Task: estimate the PET-OMAD-S (machine-learned potential) result for ordered HgSe₀.₈Te₀.₂ in R3m.
Answer: Hill shear modulus 12.25 GPa, modulus of elasticity (Hill average) 33.80 GPa, C11 67.55 GPa, C12 37.84 GPa, C13 33.68 GPa and C33 75.51 GPa

Task: estimate the MACE-MPA-0 (machine-learned potential) result for SrMg₂Y in P4/mmm.
Answer: Hill shear modulus 17.46 GPa, modulus of elasticity (Hill average) 43.64 GPa, C11 43.53 GPa, C12 22.93 GPa, C13 22.60 GPa and C33 38.81 GPa

Task: estimate the MACE-MPA-0 (machine-learned potential) result for Ag₂Au₂Sn in Cm.
Answer: Hill shear modulus 14.20 GPa, modulus of elasticity (Hill average) 40.30 GPa, highest Γ-point phonon frequency of the simulation cell 116.5 cm⁻¹, ΔH_mix relative to Ag₄Sn (I4/m) and Au₄Sn (I4/m) -35.12 meV per atom, ν_VRH 0.419 and vL (polycrystal) 2.841 km s⁻¹

Task: estimate the PET-OMAD-S (machine-learned potential) result for MoV₂TaC₄ in Pmm2.
Answer: Hill shear modulus 160.7 GPa, modulus of elasticity (Hill average) 408.9 GPa, ν_VRH 0.272, vL (polycrystal) 7.504 km s⁻¹, polycrystalline transverse sound velocity 4.198 km s⁻¹ and elastic-constant Debye temperature TD 652.0 K

Q: What does DFT-r2SCAN give for K₂CaSnGeS₄ in Cm?
A: The Hill shear modulus is 12.30 GPa, the modulus of elasticity (Hill average) is 32.01 GPa, the highest Γ-point phonon frequency of the simulation cell is 331.9 cm⁻¹, the ν_VRH is 0.301, the vL (polycrystal) is 3.755 km s⁻¹ and the polycrystalline transverse sound velocity is 2.002 km s⁻¹.

Task: estimate the PET-OMAD-S (machine-learned potential) result for ordered In₀.₈Al₀.₂As in I-4m2.
Answer: Hill shear modulus 25.93 GPa, modulus of elasticity (Hill average) 67.21 GPa, C11 96.05 GPa, C12 24.95 GPa, C13 44.08 GPa and C33 76.24 GPa

Task: estimate the DFT-PBEsol result for Ag₂SrCdCl₆ in R3.
Answer: Hill shear modulus 7.79 GPa, modulus of elasticity (Hill average) 22.00 GPa, C11 53.99 GPa, C12 38.20 GPa and C13 36.49 GPa

Q: What does DFT-PBEsol give for In3Al2As4Sb in Imm2?
A: The Hill shear modulus is 28.90 GPa, the modulus of elasticity (Hill average) is 74.34 GPa, the ν_VRH is 0.286, the Vickers hardness HV from an empirical formula is 4.364 GPa and the vL (polycrystal) is 4.382 km s⁻¹.